Calculated properties

1. C28H24N2O4S4 [P-1], external pressure of 1 GPa: rVV10 (remark: doubtful: the cell isn't fully relaxed) mean electron mass 1.83 electron masses
2. HfCdSiO5 [C2/c]: TASK mean electron mass 0.51 electron masses
3. Na2Ge2Se5 [P21/c]: PBEsol mean electron mass 0.29 electron masses
4. CsGeBiI6 [P-31c]: TASK (remark: doubtful) mean electron mass 1.11 electron masses
5. SnSe [P21/m], -1% uniaxial strain along [100]: vdW-DF-C09 mean electron mass 0.21 electron masses
6. C26H26S2 [P-1], external pressure of 3 GPa: r2SCAN+D3(BJ) (remark: doubtful) mean electron mass 2.33 electron masses
7. BaBF5 [Pmn21], biaxially strained by +1.5% in the (001) plane: PBEsol mean electron mass 0.58 electron masses
8. CH6BF4N3 [R3m], external pressure of 3 GPa: r2SCAN+D3(BJ) mean electron mass 2.12 electron masses
9. Ti2BaCaO6 [P4mm]: r2SCAN (remark: doubtful) mean electron mass 0.67 electron masses
10. weberite-type CrNiNa2F7, biaxially strained by -1% in the (001) plane: r2SCAN mean electron mass 2.48 electron masses
11. SrBaCl4 [P4/mmm], biaxially strained by +1.6% in the (110) plane: mBJ (remark: doubtful) mean electron mass 1.03 electron masses
12. C22H12S4 [P-1], at 2 GPa: HSE06+D3 mean electron mass 2.90 electron masses
13. C8H8Br4 [P21/c], biaxially strained by +0.75% in the (001) plane: r2SCAN+D3(BJ) (remark: doubtful) mean electron mass 2.43 electron masses
14. La2SiO5 [C2/c], biaxially strained by +1.5% in the (001) plane: PBEsol mean electron mass 0.69 electron masses
15. ScKSeTe [R3m]: LDA mean electron mass 0.57 electron masses
16. C7H5NO5 [P-1]: N12 mean electron mass 4.00 electron masses
17. C16H6Cl2N4 [P21/c]: r2SCAN mean electron mass 2.52 electron masses
18. Cs2Na3Br5 [C2/m], on the lattice of Rb2Na3Br5: r2SCAN mean electron mass 0.36 electron masses
19. C10H4F3NO2S [P21/c], external pressure of 4 GPa: optB88-vdW (remark: doubtful) mean electron mass 6.99 electron masses
20. corundum-type In2O3 [R-3c], +6.75% shear strain between [1-100] and [11-20]: BLYP mean electron mass 0.11 electron masses [measured: unstrained In2O3 (cubic, Ia-3): electron mass = 0.3 m_e]
21. KRb5Ag2Br4 [C2/m]: r2SCAN mean electron mass 0.69 electron masses
22. AuKCl4 [P21/c]: r2SCAN mean electron mass 0.91 electron masses
23. Zn4SSe2Te [I-42m]: SCAN+rVV10 mean electron mass 0.13 electron masses
24. C2N2Te3 [Pnma], external pressure of 2 GPa: rVV10 mean electron mass 0.58 electron masses
25. C2N4O4S3 [C2/c]: r2SCAN+D3(BJ) mean electron mass 3.04 electron masses
26. C12H16HgN2S8 [C2/m]: HSE06+D3(BJ) mean electron mass 1.43 electron masses
27. CO2 [P42/mnm], at 0.5 GPa: r2SCAN+D3(BJ) mean electron mass 0.71 electron masses
28. C2N2Se4 [P21/c]: rVV10 mean electron mass 1.44 electron masses
29. CdPb5Se3Te3 [P3m1], -4.5% (11-20) biaxial strain, out-of-plane dimension fixed: r2SCAN mean electron mass 0.19 electron masses
30. Sn4CdZnSr4O2S12 [P-4]: r2SCAN mean electron mass 0.27 electron masses
31. MoMgPb2O6 [C2/m]: WC mean electron mass 0.93 electron masses
32. demicheleite-(Cl) (BiSCl): r2SCAN+D3(BJ) mean electron mass 0.67 electron masses